{"compound": "monoclinic AgCu₂Sn intermetallic", "space_group": "P2₁/m", "system": "(010) slab, 6.7 Å slab", "method": "revPBE", "work function [eV]": 4.20}
{"compound": "β-beryllium monoxide", "system": "point defect B_{Be}, 1 out of 16", "method": "PBEsol", "theoretical widest gap near the Fermi level [eV]": 6.717, "theoretical gap between filled and empty levels [eV]": 0.000, "measured": "undoped BeO (wurtzite, P63mc): band gap 10.5 eV (approximate value)"}
{"compound": "monoclinic yttrium scandium nitride YSc₄N₅(100)", "space_group": "C2/m", "system": "9.4 Å slab", "method": "rev-vdW-DF2", "remark": "doubtful: it includes the strain energy of another functional's geometry", "surface energy [J/m2]": 3.09}
{"compound": "orthorhombic NaCd intermetallic", "space_group": "Pmmn", "method": "PBEsol", "volume [Å³/atom]": 24.1}